Calculated properties

Ta$_3$N$_5$(110) with a WO$_3$(001) overlayer; r2SCAN+rVV10 with HSE06 band edges; hole barrier from WO$_3$ into Ta$_3$N$_5$ -1.90 eV; electron barrier from Ta$_3$N$_5$ into WO$_3$ -2.47 eV
ZrNi$_3$(10$\bar{1}$1) deposited on Ca$_4$Sb$_2$O(001); r2SCAN+rVV10; minimum interfacial distance 2.49 Å; interfacial dipole shift 1.37 eV
P-31m CdAs2O6(10-11) on I-42d CuInSe2(110); r2SCAN+rVV10 with HSE06 band edges; hole barrier from CdAs$_2$O$_6$ into CuInSe$_2$ -2.99 eV; electron barrier from CuInSe$_2$ into CdAs$_2$O$_6$ 0.490 eV
YCu$_5$(10$\bar{1}$0) deposited on InNbO$_4$(010); r2SCAN+rVV10; minimum interfacial distance 2.11 Å; interfacial dipole shift -0.166 eV
ZrGe (Pnma); r2SCAN; theoretical density 7.23 g cm⁻³; energy relative to competing phases -27 meV atom⁻¹; cohesive energy (E$_{coh}$) 5.65 eV/atom; density of states at the Fermi energy 0.17 per eV per atom
VFeSb (F$\bar{4}$3m); r2SCAN; mean atomic volume 16.7 Å³/atom
hexagonal CdSe(10$\bar{1}$0) deposited on rhombohedral Al$_2$O$_3$(0001); r2SCAN+rVV10; interfacial work of separation 0.925 J/m2; minimum interfacial distance 2.31 Å; interfacial dipole shift 1.80 eV
P21/c Sr2B2O5(100) on Fd-3m Si(110), fit 2; r2SCAN+rVV10 with HSE06 band edges; hole barrier from Sr$_2$B$_2$O$_5$ into Si -3.60 eV; electron barrier from Si into Sr$_2$B$_2$O$_5$ 1.45 eV
PbAs$_2$Se$_4$ bilayer; r2SCAN+rVV10 (remark: this method failed a lab check: work of separation); work of adhesion 0.325 J/m2
hexagonal Co(10$\bar{1}$1) deposited on ScAlO$_3$(110); r2SCAN+rVV10 (remark: this method failed a lab check: work of separation); interfacial work of separation 1.56 J/m2
Pmmn Cu3Sn(100) on P42/mnm RuO2(110), fit 3; r2SCAN+rVV10; interfacial work of separation 1.69 J/m2; minimum interfacial distance 1.91 Å; Φ(Cu$_3$Sn) − Φ(RuO$_2$) -0.775 eV
orthorhombic BaTiO$_3$(100) with a Zn$_3$P$_2$(001) overlayer; r2SCAN+rVV10 with HSE06 band edges; hole barrier from Zn$_3$P$_2$ into BaTiO$_3$ 3.00 eV; electron barrier from BaTiO$_3$ into Zn$_3$P$_2$ 0.652 eV
Pd$_3$Sn(110) deposited on Hf$_5$Si$_3$(10$\bar{1}$0); r2SCAN+rVV10; interfacial work of separation 4.47 J/m2; minimum interfacial distance 2.41 Å; Φ(Pd$_3$Sn) − Φ(Hf$_5$Si$_3$) 0.643 eV
CsCl-type TiCo; r2SCAN; theoretical density 6.65 g cm⁻³; energy relative to competing phases -78 meV atom⁻¹; cohesive energy (E$_{coh}$) 5.11 eV/atom; density of states at the Fermi energy 0.58 per eV per atom
TaON(111) with a Ba$_3$As$_2$O$_8$(01$\bar{1}$2) overlayer; r2SCAN+rVV10 with HSE06 band edges; hole barrier from Ba$_3$As$_2$O$_8$ into TaON -1.51 eV; electron barrier from TaON into Ba$_3$As$_2$O$_8$ 1.68 eV
MgRh$_2$O$_4$(110) with a Mg$_2$GeO$_4$(110) overlayer; r2SCAN+rVV10 with HSE06 band edges; hole barrier from Mg$_2$GeO$_4$ into MgRh$_2$O$_4$ -2.24 eV; electron barrier from MgRh$_2$O$_4$ into Mg$_2$GeO$_4$ -0.106 eV
MgTi/a-ZrO$_2$ stack; r2SCAN (remark: a learned potential made the glass); work function of the separated electrode 3.49 eV; unrelaxed work of separation 2.47 J/m2
Cd$_2$Sn$_2$Sb$_3$N (C2); r2SCAN; compression modulus 53 GPa
Cmcm YGe3(001) on R-3m RbHoSe2(0001); r2SCAN+rVV10; minimum interfacial distance 3.66 Å; interfacial dipole shift 2.44 eV
BaO(100) deposited on CaHBr(001); r2SCAN+rVV10; interfacial work of separation 0.271 J/m2; minimum interfacial distance 3.59 Å; interfacial dipole shift -0.00250 eV
β-GaO(OH), (010) surface; r2SCAN; ionization potential (IP) 5.52 eV
Cr(110) bonded to SiO$_2$(0001) (quartz type); r2SCAN+rVV10; interfacial distance 3.29 Å
NiS(02$\bar{2}$1) deposited on AgAlTe$_2$(101); r2SCAN+rVV10 (remark: this method failed a lab check: work of separation); interfacial work of separation 0.576 J/m2
Mg(10$\bar{1}$0)/Ba$_4$As$_2$O(001); r2SCAN+rVV10 with HSE06 band edges (remark: this method failed a lab check: a barrier's change between two metals on one substrate); φ$_{Bn}$ -0.00173 eV; φ$_{Bp}$ 1.13 eV
Ba3Al on amorphous ZrO2; r2SCAN (remark: a learned potential made the glass; this method failed a lab check: effective work function on HfO₂); effective work function (EWF) 3.53 eV
La$_3$Ta/a-Al$_2$O$_3$ stack; r2SCAN (remark: a learned potential made the glass; this method failed a lab check: effective work function on HfO₂); effective work function (EWF) 3.44 eV
α-W(110)/Si(110); r2SCAN+rVV10 with HSE06 band edges (remark: this method failed a lab check: a barrier's change between two metals on one substrate); φ$_{Bn}$ 0.353 eV; φ$_{Bp}$ 0.763 eV [lab value: W on Si: Schottky barrier for electrons 0.67 eV (300 K, chemically prepared surface, I-V), Schottky barrier for holes 0.45 eV (300 K)]
Cu$_3$Al(001) deposited on Pr(0001); r2SCAN+rVV10; interfacial work of separation 2.77 J/m2; minimum interfacial distance 2.75 Å; Φ(Cu$_3$Al) − Φ(Pr) 1.40 eV
InP/In0.5Ga0.5As0.9375P0.0625 on In0.375Ga0.625As(110); HSE06 + SOC; electron barrier from InP into In$_{0.5}$Ga$_{0.5}$As$_{0.9375}$P$_{0.0625}$ -0.242 eV; hole barrier from InP into In$_{0.5}$Ga$_{0.5}$As$_{0.9375}$P$_{0.0625}$ -0.394 eV; calculated band gap of InP 1.42 eV; calculated band gap of In$_{0.5}$Ga$_{0.5}$As$_{0.9375}$P$_{0.0625}$ 0.787 eV
CdBr$_2$(0001) deposited on Si(111); r2SCAN+rVV10; minimum interfacial distance 3.62 Å
NbRh$_3$(100)/TlBiS$_2$(10$\bar{1}$4); r2SCAN+rVV10 with HSE06 band edges (remark: this method failed a lab check: a barrier's change between two metals on one substrate); φ$_{Bp}$ 0.892 eV
Cmce LaOS(201) on Fm-3m SrS(100); r2SCAN+rVV10; interfacial work of separation 0.689 J/m2; minimum interfacial distance 2.39 Å; interfacial dipole shift 0.445 eV